DFT results

Task: estimate the HSE result for a neutral Hf vacancy (next to 6 C) in Hf3AlCN in P-3m1 (48-atom cell, from the pure elements) (remark: doubtful: it includes the strain energy of another functional's geometry).
Answer: formation energy 8.1 eV

Q: What does GGA-PBEsol give for orthorhombic NO5Y8 in #21 (remark: doubtful: it relaxed to a cell whose proportions differ from the given one's by over 8%)?
A: The density of states within about 0.4 eV of the Fermi level is 0.575 states/eV per atom and the energy of mixing from Y4N3 and Y4O3 in the I4/mmm structure is -14.81 meV/atom.

Task: estimate the HSEsol result for tetragonal Br2Cl4K2S (101) in #87 (22.7 Å thick film).
Answer: calculated smallest direct gap 2.620 eV

Task: estimate the r2SCAN+SOC result for monoclinic Ag3Au2Pd2 in #12 (remark: doubtful: it includes the strain energy of another functional's geometry).
Answer: formation energy -0.1 eV per atom

Q: What does r²SCAN give for monoclinic Ba2Br2CNP in #8?
A: The volume is 31 Å³ per atom.

Q: What does GGA-PBEsol give for a neutral Ca vacancy defect (VCa) (site 2 of 2) in rhombohedral AgCa2IO6 in #146 (30 atoms per supercell)?
A: The mean outward shift of the defect site's first shell of neighbours is 0.133 Å and the largest shift of a host atom is 0.966 Å.

Q: What does LDA give for the (110) surface of Sr2CaBN3 in P4/mmm (13.0 Å film)?
A: The electron affinity is 2.0 eV.

Task: estimate the HISS+SOC result for monoclinic ordered InP0.6Sb0.4 (100) in #5 (4.8 Å thick film) (remark: doubtful).
Answer: work function 4.2 eV